Calculated properties

a-GaZnO (Ga:Zn = 5:1), H atom (neighbours Ga at 1.54 Å (which has 3 O), Zn at 2.23 Å (4 O); nearest O at 2.63 and 2.66 Å) at an O vacancy holding one H (charge 0; as H on metal; the missing O was bonded to 2 Ga and 1 Zn; nearest metals Ga at 1.6 Å, Zn at 2.1 Å, Ga at 2.8 Å, Ga at 3.1 Å and Ga at 3.2 Å) by LAK on r2SCAN geometries (remark: not checked against measurements; a learned potential made the glass; this form is never the stable one in HSE06) → ¹H a_iso 5.7 MHz, ¹H hyperfine interaction along the principal axis of weakest coupling 4.5 MHz, ¹H hyperfine interaction along the principal axis of second-strongest coupling 4.9 MHz, largest-magnitude eigenvalue of the ¹H hyperfine matrix 7.6 MHz
InGaZnO₄ in the amorphous state, H atom (neighbours Zn at 1.82 Å (which has 3 O), In at 1.88 Å (3 O); nearest O at 2.48 and 2.75 Å) at an O vacancy with one H 2.7 Å away (charge 0; as H on metal; the missing O was bonded to 1 In, 1 Ga and 1 Zn; the metals nearest to the vacant site are In at 2.0 Å, Zn at 2.1 Å, Zn at 2.3 Å, Zn at 3.1 Å and In at 3.2 Å) by HSE06 on r2SCAN geometries (remark: not checked against measurements; a learned potential made the glass; the structure isn't a minimum in HSE06; it may ionize in a larger cell; this form is never the stable one in HSE06) → ¹H a_iso 159 MHz, ¹H hyperfine interaction along the principal axis of weakest coupling 155 MHz, ¹H hyperfine interaction along the principal axis of second-strongest coupling 157 MHz, largest-magnitude eigenvalue of the ¹H hyperfine matrix 163 MHz
amorphous In-Ga-Zn oxide (In:Ga:Zn = 1:1:2), H atom (neighbours Ga at 1.55 Å (which has 3 O), Zn at 2.01 Å (4 O); nearest O at 2.41 and 2.74 Å) at an O vacancy holding one H (charge 0; as H on metal; the missing O was bonded to 2 Ga and 1 Zn; nearest metals Ga at 1.5 Å, Zn at 2.0 Å, In at 3.0 Å, Zn at 3.2 Å and Zn at 3.3 Å) by HSE06 on r2SCAN geometries (remark: not checked against measurements; a learned potential made the glass; this form is never the stable one in HSE06) → ¹H a_iso 12.4 MHz, ¹H hyperfine interaction along the principal axis of weakest coupling 10.7 MHz, ¹H hyperfine interaction along the principal axis of second-strongest coupling 11.0 MHz, largest-magnitude eigenvalue of the ¹H hyperfine matrix 15.4 MHz
In-Ga-Zn oxide (amorphous, 1:2:1 metal atomic ratio), H atom (neighbours In at 1.79 Å (which has 5 O), Ga at 2.02 Å (5 O), Zn at 2.04 Å (4 O); nearest O at 2.37 and 2.41 Å) at an O vacancy with one H 3.8 Å away (charge 0; as H on metal; the missing O was bonded to 1 In and 2 Ga; the metals nearest to the vacant site are In at 1.5 Å, Ga at 1.8 Å, Zn at 2.3 Å, Ga at 2.8 Å and Zn at 3.7 Å) by r²SCAN (remark: not checked against measurements; a learned potential made the glass; this form is never the stable one in HSE06) → ¹H a_iso 24.1 MHz, ¹H hyperfine interaction along the principal axis of weakest coupling 23.2 MHz, ¹H hyperfine interaction along the principal axis of second-strongest coupling 23.5 MHz, largest-magnitude eigenvalue of the ¹H hyperfine matrix 25.7 MHz
In-Ga-Zn oxide (amorphous, 1:1:4 metal atomic ratio), H atom (neighbours Zn at 1.64 Å (which has 3 O), Zn at 1.73 Å (4 O); nearest O at 2.68 and 2.73 Å) at an O vacancy with one H 2.2 Å away (charge 0; as H on metal; the missing O was bonded to 4 Zn; the metals nearest to the vacant site are Zn at 1.5 Å, Zn at 2.3 Å, Zn at 2.9 Å, Zn at 3.1 Å and Zn at 3.2 Å) by HSE06 on r2SCAN geometries (remark: not checked against measurements; a learned potential made the glass; it may ionize in a larger cell; this form is never the stable one in HSE06) → ¹H a_iso 16.9 MHz, ¹H hyperfine interaction along the principal axis of weakest coupling 15.1 MHz, ¹H hyperfine interaction along the principal axis of second-strongest coupling 15.4 MHz, largest-magnitude eigenvalue of the ¹H hyperfine matrix 20.1 MHz